DFT results

r2SCAN with semicore states run on a-InGaZnO (In:Ga:Zn = 2:1:1), O atom (bonded to 3 In at 2.07 to 2.19 Å), melt-quench model no. 5, without defects (remark: such values missed their lab check; a learned potential made the glass) finished: C_Q (e²qQ/h) of ¹⁷O = 4.93 MHz
LAK on r2SCAN geometries run on a-InGaZnO (In:Ga:Zn = 5:1:6), O atom (bonded to 1 In and 3 Zn; 3.63 Å from the defect) at interstitial H (charge +1; as a hydroxyl; nearest metals Zn at 2.3 Å, Zn at 2.5 Å, In at 2.5 Å, In at 2.7 Å and In at 2.9 Å) (remark: such values missed their lab check; a learned potential made the glass) finished: C_Q (e²qQ/h) of ¹⁷O = 2.09 MHz
ωB97M-V//ωB97X-D3(BJ) run on gaseous Fe(CO)3(SMe2)⁻, anion of: tricarbonyl(dimethyl sulfide)iron finished: lowest-energy spin multiplicity = 2
r2SCAN+rVV10 run on vacancy-compensated Gd-doped Pca2₁ HfO₂, Gd on 6.25% of cation sites and vacancies on 1.56% of O sites, (001) thin film under +3% biaxial strain, one quasirandom Hf₃₀Gd₂O₆₃ supercell finished: crystal density = 9.886 g/cm^3, effective polar optical phonon frequency = 264 cm⁻¹
PBEsol ΔSCF on r2SCAN+rVV10 geometries run on Mo(110), with half a layer of O in threefold hollows (2×1), Cl atom (in Cl3Ti; bonded to Ti, and to Mo of the surface) of the adsorbed product of the step TiCl4 → TiCl3* + Cl*, coverage 0.89 per nm² (remark: its lab check passed, but had no case like this; the product may have lower forms) finished: Cl 2p3/2 binding energy (referenced to the Fermi level, calibrated to one measured line) = 198.83 eV
transition-state theory on optB88-vdW//r2SCAN+rVV10 run on a-Ta₂O₅ (4.7 OH/nm²), reaction C3H9OSi* + H* → C3H10OSi at a full inhibitor layer of (dimethylamino)trimethylsilane (bound by SiMe3(NMe2) + H* → SiC3H9* + C2H7N; 3.9 per nm²), surface cell area 1.27 nm² (remark: r2SCAN+rVV10 missed its lab check on layers' densities and losses; one patch of a glass that a learned potential made; the slab has a lower form) finished: Arrhenius activation energy of the forward reaction at 250 °C = 1.03 eV, log10[k₊ (s⁻¹)] for the forward reaction at 250 °C = 2.8, common logarithm of the rate coefficient for the reverse process (per second) at 250 °C = 7.3, activation energy from the local Arrhenius slope for gaseous product desorption at 250 °C = 1.01 eV, log10[k_des(product) (s⁻¹)] at 250 °C = 9.7
HISS run on H interstitial near the SiO₂/Si(001) interface (model 2), 0.4 Å into the Si from interface 2, bonded to 2 Si at charge +1, bonded to 1 Si at charge -1, Fermi level at the VBM of Si, against H2 molecules (remark: one site in one model; not checked against measurements) finished: ΔE_f, charge state 0 = 1.25 eV, ΔE_f, charge state -1 = 2.36 eV
RPBE on r2SCAN+rVV10 geometries run on one Mg atom on free-standing monolayer 1H-MoTe2 with one Te vacancy in the upper face (remark: the same calculation in r2SCAN+rVV10 missed its lab check) finished: depth of the deepest binding site below the free-atom energy (positive if bound) = 1.48 eV, penetration transition-state energy vs. free atom = 1.48 eV, relative energy of the deepest site (zero: adatom on pristine sheet) = -1.48 eV, transition-state energy of through-layer migration, adatom on the pristine layer as reference = 1.49 eV
ωB97M-V//ωB97X-D3(BJ) run on gas-phase cleavage of the parent ion RhCl(OH)⁺ into the fragment ion Rh(OH)⁺ and atomic Cl (remark: not checked against measurements; a ground state's spin is unsure) finished: ΔE_diss(0 K) = 2.05 eV
scalar-relativistic MP2 run on neutral O atom interacting with a neutral Cu atom in vacuum, lowest electronic state found, head-on collision, vs. center-of-mass energy (remark: not checked against measurements) finished: turning-point distance for a collision energy of 1000 eV = 0.3864 angstrom, turning-point distance for a collision energy of 3000 eV = 0.2426 angstrom
HSE06 ΔSCF on r2SCAN+rVV10 geometries run on dehydrated amorphous SiO₂ with strained, exposed Si sites and 1.4 free OH/nm², C atom (in C4H10Al; bonded to 2 H, C and Al; one of 2 alike) of reacted AlEt3 (split into C4H10Al (on O) and C2H5 (on Si)), surface coverage 0.69 nm⁻² (remark: not checked against measurements; one small patch, and a learned potential made the glass; the surface is metastable, as it has a lower form; other products may be lower) finished: C 1s binding energy shift relative to C bonded to 2 H, C and Al in gas-phase triethylaluminum = -0.18 eV
rev-vdW-DF2 run on OC(O)CHC(O)O adsorbed on Pt(111) finished: q_ads (Bader) = -0.97 e, ΔΦ_ads at an area of 1.29 nm² per adsorbate = 0.70 eV, highest unscaled harmonic adsorbate frequency ω_max = 3030 cm⁻¹